DFT results

crystal  space group  theory  permittivity at 633 nm (ε1)  permittivity at 633 nm (ε2)
SrCuZnGe2  I-4m2  r²SCAN  4.2  15
SrNiGe2  Cmcm  r²SCAN  -1.6  11
Y3Zn4Si4  Immm  r²SCAN  2.2  21
PdTi3Se6  R-3  r²SCAN  2.3  13